MgZn$_2$Te$_3$ (space group C222$_1$, orthorhombic); HSE06; calculated band gap 2.44 eV
BiTlF$_6$ (space group R$\bar{3}$, rhombohedral), Sb dopant on a Bi site ($\mathrm{Sb_{Bi}}$), 1 in 4; r²SCAN; substitution energy E$_{sub}$ 0.57 eV
RhBi$_2$ (space group P2$_1$/c, monoclinic), (001)-oriented surface, 12.3 Å film; r²SCAN; γ$_{surf}$ 0.77 J/m^2
Ba$_2$SrAl$_2$As$_4$ (space group C2/m, monoclinic), (010)-oriented surface, 6.2 Å film; r²SCAN; E$_{vac}$ − E$_{CBM}$ 2.71 eV
cubic Cs$_2$NaLaBr$_6$; HSE06@PBE; calculated band gap 5.59 eV
Sr$_2$Ga$_2$Ge (space group C2/m, monoclinic), neutral Ge vacancy ($\mathrm{V_{Ge}}$), 30-atom cell, from the pure elements; PET-OMat-S (machine-learned potential); formation energy 1.74 eV
SnSi8C (space group R3m), (11-20) surface, 5.6 Å film; r²SCAN (remark: doubtful); work function 4.65 eV
AgCuAl (space group P21/m), (001) surface, 8.2 Å film; SOGGA; density of states N(E) averaged over approximately E$_F$ ± 0.2 eV 0.286 states/eV per atom
TaTiFe (space group Imma); r²SCAN; magnetic moment 0.36 μB per atom
YbFe$_2$ (space group P6$_3$/mmc, hexagonal); AM05 (remark: 4f moments left out); density of states N(E) averaged over approximately E$_F$ ± 0.4 eV 1.233 states/eV per atom; spin polarization near the Fermi level -28.67 %; largest local magnetic moment (spin contribution) 1.775 Bohr magnetons
U$_2$Co$_2$Al (space group P4/mbm, tetragonal); PBEsol+SOC; density of states N(E) averaged over approximately E$_F$ ± 0.2 eV 1.807 states/eV per atom
NaBeP (space group P6$_3$/mmc, hexagonal), (11$\bar{2}$0)-oriented surface, 9.2 Å film; LDA; E$_{vac}$ − E$_{CBM}$ 3.23 eV
ordered Pd$_4$Te$_{0.5}$Se$_{0.5}$ (space group C2, monoclinic); r²SCAN; ρ 10.92 g/cm^3; mean nearest-neighbour distance 2.575 Å; unit-cell edge length a 9.794 Å; length of lattice vector b 4.914 Å; length of lattice vector c 8.099 Å; ∠(a, c) of the conventional cell 124.4 degrees
YScIr (space group Pnma), (010) surface, 12.7 Å film; r²SCAN; work function 3.22 eV
Sr$_3$CaFePtO$_8$ (space group Amm2, orthorhombic); PBEsol+DMFT; calculated band gap 0.00 eV
CsClF$_6$ (space group R$\bar{3}$, rhombohedral); HSE06; calculated band gap 4.76 eV
LaFeSi$_3$ (space group I4mm, tetragonal), (100)-oriented surface, 6.2 Å film; r2SCAN+rVV10 (remark: doubtful: the cells may be in different spin or electronic states, so their differences needn't come from the stated change); γ$_{surf}$ 1.57 J/m^2
CsK$_2$Br$_3$ (space group Immm, orthorhombic), (010)-oriented surface, 13.7 Å film; PBEsol; E$_{vac}$ − E$_{CBM}$ 1.52 eV
Au$_6$Mg$_5$Cu$_3$ (space group Amm2, orthorhombic); optB88-vdW; density of states N(E) averaged over approximately E$_F$ ± 0.4 eV 0.287 states/eV per atom
Ge$_3$O$_4$ (space group Pbam, orthorhombic), (010)-oriented surface, 12.5 Å film; r²SCAN; E$_{vac}$ − E$_{CBM}$ 3.85 eV
Ba$_2$Bi$_2$O$_2$Te$_3$ (space group C2/m, monoclinic), (010)-oriented surface, 8.7 Å film; r2SCAN+D3(BJ); E$_{vac}$ − E$_{CBM}$ 3.03 eV
Co$_3$PtCu$_5$ (space group Fmm2, orthorhombic); PBEsol; magnetic moment 0.58 μB per atom
Zr$_3$FeAl$_3$Si$_2$ (space group P$\bar{6}$2m, hexagonal); PET-OMat-S (machine-learned potential); stiffness matrix element C44 104.8 GPa; ν$_H$ 0.253; longitudinal wave velocity of the polycrystalline aggregate 6.648 km/s; polycrystalline transverse sound velocity 3.825 km/s; Debye temperature from elastic wave velocities 496.2 K
BaHOCl (space group Pnma, orthorhombic), (010)-oriented surface, 11.9 Å film; r²SCAN; γ$_{surf}$ 0.31 J/m^2